Calculated properties

Task: estimate the r2SCAN result for Sc3HgO (Pm-3m).
Answer: reflectance (450 nm) 51 %, reflectance (550 nm) 60 %, reflectance (633 nm) 59 % and reflectance (650 nm) 58 %

Task: estimate the r2SCAN result for Sc4Ag3Au (P4/mmm).
Answer: reflectance (450 nm) 36 %, reflectance (550 nm) 30 %, reflectance (633 nm) 44 % and reflectance (650 nm) 48 %

Task: estimate the r2SCAN result for Sr2Ir3ZnGa4 (P-4m2).
Answer: reflectance (450 nm) 56 %, reflectance (550 nm) 56 %, reflectance (633 nm) 58 % and reflectance (650 nm) 59 %

Q: What does r2SCAN give for YCuAgSi2 (I-4m2)?
A: The reflectance (450 nm) is 46 %, the reflectance (550 nm) is 45 %, the reflectance (633 nm) is 51 % and the reflectance (650 nm) is 52 %.

Task: estimate the r2SCAN result for Mo3N2 (R-3c).
Answer: reflectance (450 nm) 53 %, reflectance (550 nm) 57 %, reflectance (633 nm) 58 % and reflectance (650 nm) 58 %

Task: estimate the r2SCAN result for Mg5Pd2Ag (Pbam).
Answer: reflectance (450 nm) 63 %, reflectance (550 nm) 76 %, reflectance (633 nm) 74 % and reflectance (650 nm) 73 %

Q: What does r2SCAN give for LaCuAl4 (Cmcm)?
A: The reflectance (450 nm) is 65 %, the reflectance (550 nm) is 63 %, the reflectance (633 nm) is 63 % and the reflectance (650 nm) is 63 %.

Q: What does r2SCAN give for Zr3Pd7Si4 (C2/m)?
A: The reflectance (450 nm) is 50 %, the reflectance (550 nm) is 54 %, the reflectance (633 nm) is 52 % and the reflectance (650 nm) is 52 %.

Q: What does r2SCAN give for LaScIn (P4/nmm)?
A: The reflectance (450 nm) is 51 %, the reflectance (550 nm) is 48 %, the reflectance (633 nm) is 55 % and the reflectance (650 nm) is 55 %.

Task: estimate the r2SCAN result for ScNi2Ge2 (P4/nmm).
Answer: reflectance (450 nm) 49 %, reflectance (550 nm) 46 %, reflectance (633 nm) 49 % and reflectance (650 nm) 49 %

Q: What does r2SCAN give for AgZn6Al3 (P-3m1)?
A: The reflectance (450 nm) is 83 %, the reflectance (550 nm) is 82 %, the reflectance (633 nm) is 84 % and the reflectance (650 nm) is 84 %.

Q: What does r2SCAN give for IrCu8 (I4/mmm)?
A: The reflectance (450 nm) is 59 %, the reflectance (550 nm) is 63 %, the reflectance (633 nm) is 66 % and the reflectance (650 nm) is 66 %.

Task: estimate the r2SCAN result for YCu2Zn (Pnma).
Answer: reflectance (450 nm) 55 %, reflectance (550 nm) 52 %, reflectance (633 nm) 59 % and reflectance (650 nm) 60 %

Task: estimate the r2SCAN result for Sc2Au6In (C2/m).
Answer: reflectance (450 nm) 51 %, reflectance (550 nm) 53 %, reflectance (633 nm) 53 % and reflectance (650 nm) 53 %

Task: estimate the r2SCAN result for Ni2PtZn (I4/mmm).
Answer: reflectance (450 nm) 61 %, reflectance (550 nm) 67 %, reflectance (633 nm) 68 % and reflectance (650 nm) 68 %

Q: What does r2SCAN give for Ca3Ni4B4N3 (I4/mmm)?
A: The reflectance (450 nm) is 40 %, the reflectance (550 nm) is 48 %, the reflectance (633 nm) is 48 % and the reflectance (650 nm) is 48 %.

Q: What does r2SCAN+rVV10 give for Cs2HgGaI3 (Immm)?
A: The reflectance (450 nm) is 14 %, the reflectance (550 nm) is 15 %, the reflectance (633 nm) is 25 % and the reflectance (650 nm) is 27 %.

Task: estimate the r2SCAN result for SrAg3Au8 (R3m).
Answer: reflectance (450 nm) 53 %, reflectance (550 nm) 55 %, reflectance (633 nm) 69 % and reflectance (650 nm) 71 %

Task: estimate the r2SCAN result for Ra2SrRuO6 (Fm-3m).
Answer: reflectance (450 nm) 25 %, reflectance (550 nm) 23 %, reflectance (633 nm) 21 % and reflectance (650 nm) 21 %

Q: What does r2SCAN give for ordered CuSb0.5As0.5 (Amm2)?
A: The reflectance (450 nm) is 55 %, the reflectance (550 nm) is 63 %, the reflectance (633 nm) is 63 % and the reflectance (650 nm) is 64 %.

Task: estimate the r2SCAN result for Ru2InSn (P4/mmm).
Answer: reflectance (450 nm) 37 %, reflectance (550 nm) 50 %, reflectance (633 nm) 48 % and reflectance (650 nm) 47 %

Task: estimate the r2SCAN result for Cu3Zn2 (R-3m).
Answer: reflectance (450 nm) 59 %, reflectance (550 nm) 62 %, reflectance (633 nm) 81 % and reflectance (650 nm) 83 %

Task: estimate the r2SCAN result for SrMgPdSi2 (I-4m2).
Answer: reflectance (450 nm) 44 %, reflectance (550 nm) 42 %, reflectance (633 nm) 38 % and reflectance (650 nm) 37 %

Q: What does r2SCAN give for La5Ir2Pt2 (Cmce)?
A: The reflectance (450 nm) is 48 %, the reflectance (550 nm) is 50 %, the reflectance (633 nm) is 56 % and the reflectance (650 nm) is 56 %.

Q: What does r2SCAN+rVV10 give for Y6SnSi2Te3 (C2/m)?
A: The reflectance (450 nm) is 34 %, the reflectance (550 nm) is 36 %, the reflectance (633 nm) is 38 % and the reflectance (650 nm) is 38 %.

Task: estimate the r2SCAN result for Sc2RhAg (Fm-3m).
Answer: reflectance (450 nm) 34 %, reflectance (550 nm) 41 %, reflectance (633 nm) 47 % and reflectance (650 nm) 48 %

Q: What does r2SCAN give for V4GaC2As (P-6m2)?
A: The reflectance (450 nm) is 46 %, the reflectance (550 nm) is 56 %, the reflectance (633 nm) is 52 % and the reflectance (650 nm) is 52 %.

Q: What does r2SCAN give for Sr2Mg3Pd2 (C2/m)?
A: The reflectance (450 nm) is 50 %, the reflectance (550 nm) is 64 %, the reflectance (633 nm) is 72 % and the reflectance (650 nm) is 73 %.

Q: What does r2SCAN give for YScS (Pmmn)?
A: The reflectance (450 nm) is 42 %, the reflectance (550 nm) is 48 %, the reflectance (633 nm) is 53 % and the reflectance (650 nm) is 54 %.

Q: What does r2SCAN give for Sr2Rh3CuSn4 (P-4m2)?
A: The reflectance (450 nm) is 46 %, the reflectance (550 nm) is 57 %, the reflectance (633 nm) is 58 % and the reflectance (650 nm) is 59 %.

Q: What does r2SCAN give for CaLaMg2Au4 (P4/mmm)?
A: The reflectance (450 nm) is 51 %, the reflectance (550 nm) is 59 %, the reflectance (633 nm) is 72 % and the reflectance (650 nm) is 74 %.

Task: estimate the r2SCAN+rVV10 result for Sr2NiP (R3m).
Answer: reflectance (450 nm) 43 %, reflectance (550 nm) 36 %, reflectance (633 nm) 44 % and reflectance (650 nm) 44 %